Task: estimate the r2SCAN on HSE06 geometries result for a N interstitial in GaN (charge +1, spin 1, about Cs symmetry, nucleus: Ga with 4 N at 1.92 to 1.95 Å, 4.56 Å from the atom with the most spin, mean of 2 alike) (remark: the isotropic part lacks core polarization; in a test radical the isotropic part was over 25% off the all-electron value).
Answer: gallium-69 contact hyperfine constant 6.98 MHz and anisotropic part (A∥ − a_iso)/2 of the ⁶⁹Ga hyperfine interaction 1.02 MHz

Task: estimate the r2SCAN on HSE06 geometries result for Ni substituting for Ga in monoclinic Ga2O3 (charge -1, spin 1, on the Ga site with 6 O at a mean 2.00 Å, about Cs symmetry, nucleus: Ga with 6 O at 1.90 to 2.12 Å, 3.02 Å from the atom with the most spin, mean of 2 alike) (remark: the isotropic part lacks core polarization; in a test radical the isotropic part was over 25% off the all-electron value).
Answer: gallium-69 contact hyperfine constant -7.88 MHz and anisotropic part (A∥ − a_iso)/2 of the ⁶⁹Ga hyperfine interaction 0.46 MHz